Simulation summary

We ran r2SCAN meta-GGA on H at the Ir(111)/β-Si3N4(0001) coincidence interface (ground-state solute site, one solute per 1.60 nm² of interface, lattice-matched at 25:3 surface cells with a 30° twist, Si3N4 strained by 3.2% and 3.2%) (remark: an idealized interface, with no sites tried inside the Si3N4) and found that its shortest H-N distance from the solute is 1.04 Å, its Bader charge of the H solute is 0.38 e and its Voronoi volume of the H solute is 9.3 Å³.